First-principles data

Q: What does PBEsol give for monoclinic Sc₂InN₃(010) (C2/c, no. 15) (slab thickness = 14.4 Å)?
A: The surface energy γ is 2.19 J/m².

Q: What does r2SCAN give for orthorhombic Ca₂MgSbBi(010) (Cmc2₁, no. 36) (slab thickness = 8.7 Å)?
A: The surface energy γ is 0.62 J/m².

Task: estimate the r2SCAN result for the (10-10) surface of CrGe (P6/mmm) (14.3 Å film).
Answer: surface energy γ 1.87 J/m²

Q: What does SevenNet-l3i5 (machine-learned potential) give for the (10-10) surface of La3BiSe2 (P-3m1) (15.2 Å film)?
A: The surface energy γ is 0.78 J/m².

Q: What does TM give for tetragonal TiAgCuAl(110) (P4mm, no. 99) (slab thickness = 6.0 Å) (remark: doubtful: it includes the strain energy of another functional's geometry)?
A: The surface energy γ is 1.88 J/m².

Task: estimate the r2SCAN+SOC result for tetragonal Ti₅ZnSb₂(101) (I4/mcm, no. 140) (slab thickness = 6.9 Å) (remark: doubtful: it includes the strain energy of another functional's geometry).
Answer: surface energy γ 1.66 J/m²

Q: What does r2SCAN+D3(BJ) give for the (100) surface of CaSc2Zn9 (C2/m) (12.8 Å film)?
A: The surface energy γ is 1.56 J/m².

Task: estimate the PBEsol result for orthorhombic RuWO₅(110) (Pmma, no. 51) (slab thickness = 4.0 Å).
Answer: surface energy γ 1.41 J/m²

Q: What does PBEsol give for the (11-20) surface of Na2ScO6I (R-3) (5.5 Å film)?
A: The surface energy γ is 1.16 J/m².

Task: estimate the N12 result for the (100) surface of MgZn2WN4 (I-42m) (11.7 Å film) (remark: doubtful: it includes the strain energy of another functional's geometry).
Answer: surface energy γ 2.14 J/m²

Task: estimate the r2SCAN+rVV10 result for tetragonal Sc₄ZrCu₅(101) (P4/mmm, no. 123) (slab thickness = 12.6 Å) (remark: doubtful: it includes the strain energy of another functional's geometry).
Answer: surface energy γ 1.96 J/m²

Q: What does vdW-DF-cx give for the (10-11) surface of ilmenite-type MgGeO3 (R-3) (12.3 Å film) (remark: doubtful: it includes the strain energy of another functional's geometry)?
A: The surface energy γ is 1.93 J/m².

Q: What does HSE06 give for the (001) surface of rock-salt GaTe (Fm-3m) (17.4 Å film) (remark: doubtful: it includes the strain energy of another functional's geometry)?
A: The surface energy γ is 0.17 J/m².

Q: What does HSEsol+SOC give for tetragonal BaIrPdIn₂(100) (P4/nmm, no. 129) (slab thickness = 4.7 Å) (remark: doubtful: it includes the strain energy of another functional's geometry)?
A: The surface energy γ is 0.69 J/m².

Task: estimate the HSE06 result for tetragonal Sr₂MnO₃Cl(100) (P4/nmm, no. 129) (slab thickness = 7.7 Å) (remark: doubtful: it includes the strain energy of another functional's geometry).
Answer: surface energy γ 0.68 J/m²

Q: What does PBEsol give for tetragonal Y₅PtS₄(100) (I4/mmm, no. 139) (slab thickness = 7.8 Å)?
A: The surface energy γ is 1.25 J/m².

Task: estimate the PET-MAD-S 1.6 (machine-learned potential) result for hexagonal ZrPo(101̄0) (P6₃/mmc, no. 194) (slab thickness = 6.5 Å).
Answer: surface energy γ 0.20 J/m²

Task: estimate the GAM result for the (101) surface of SrB2C2 (I4/mcm) (8.9 Å film).
Answer: surface energy γ 1.09 J/m²

Task: estimate the PBEsol result for monoclinic La₃Pd₂Sn₄(010) (C2/m, no. 12) (slab thickness = 9.4 Å).
Answer: surface energy γ 1.07 J/m²

Task: estimate the HSE06 result for orthorhombic Ag₂AlF₅(010) (Immm, no. 71) (slab thickness = 14.0 Å).
Answer: surface energy γ 0.49 J/m²

Task: estimate the r2SCAN result for tetragonal Ti₃Sb(101) (I4/mcm, no. 140) (slab thickness = 4.6 Å).
Answer: surface energy γ 1.44 J/m²

Task: estimate the LDA result for the (001) surface of SrRhAs (P213) (13.0 Å film) (remark: doubtful: it includes the strain energy of another functional's geometry).
Answer: surface energy γ 1.13 J/m²

Q: What does r2SCAN+rVV10 give for monoclinic Ag₄Cu(001) (C2/c, no. 15) (slab thickness = 6.9 Å) (remark: doubtful: it includes the strain energy of another functional's geometry)?
A: The surface energy γ is 1.22 J/m².

Q: What does r2SCAN+rVV10 give for tetragonal Sc₂ZrCo₃(110) (P4/mmm, no. 123) (slab thickness = 8.8 Å) (remark: doubtful: it includes the strain energy of another functional's geometry)?
A: The surface energy γ is 2.18 J/m².

Q: What does r2SCAN+rVV10 give for rhombohedral Sc₄PtNi₃(112̄0) (R3̄m, no. 166) (slab thickness = 11.2 Å) (remark: doubtful: it includes the strain energy of another functional's geometry)?
A: The surface energy γ is 1.62 J/m².

Q: What does PBEsol give for the (11-20) surface of MgPbSSe (P-6m2) (5.9 Å film)?
A: The surface energy γ is 0.59 J/m².

Q: What does r2SCAN+SOC give for orthorhombic Pt₂Cu(100) (Pnma, no. 62) (slab thickness = 7.6 Å) (remark: doubtful: it includes the strain energy of another functional's geometry)?
A: The surface energy γ is 2.06 J/m².

Task: estimate the HSE06 result for triclinic Ta₃W₂Mo₂(010) (P1̄, no. 2) (slab thickness = 6.0 Å) (remark: doubtful: it includes the strain energy of another functional's geometry).
Answer: surface energy γ 3.79 J/m²

Q: What does r2SCAN give for tetragonal MgHfPt₂Sb₂(110) (I4̄2d, no. 122) (slab thickness = 6.7 Å)?
A: The surface energy γ is 1.33 J/m².

Q: What does HISS give for rhombohedral Pb₂CdSnTe₄(112̄0) (R3m, no. 160) (slab thickness = 11.2 Å) (remark: doubtful: it includes the strain energy of another functional's geometry)?
A: The surface energy γ is 0.26 J/m².

Q: What does PET-OMAD-S (machine-learned potential) give for tetragonal Nb₂VAu₂(001) (I4/mmm, no. 139) (slab thickness = 22.8 Å)?
A: The surface energy γ is 1.46 J/m².

Task: estimate the rev-vdW-DF2 result for tetragonal PtAgCu₂(110) (P4/mmm, no. 123) (slab thickness = 3.9 Å) (remark: doubtful: it includes the strain energy of another functional's geometry).
Answer: surface energy γ 1.72 J/m²